When the recoil ejection of Si(OH) from the surface of Si0.5Ge0.5(100), with OH on each dimer's Si and H on its Ge, on alternate sides of the row (kick along the outward normal to the group Si(OH) as a whole, which has 2 Si-Ge and 1 Si-Si bonds to the surface and whose Si lies 2.13 Å below the highest atom, 1.22 nm² cell at 0 K, one trajectory after a recoil of 8.098 eV) is calculated with r2SCAN molecular dynamics, the magnetic moment summed over the atomic spheres of the Si(OH) at 103.3 fs is 0.20 Bohr magnetons and the magnetic moment summed over the atomic spheres of the Si(OH) at 128.52 fs is 0.19 Bohr magnetons.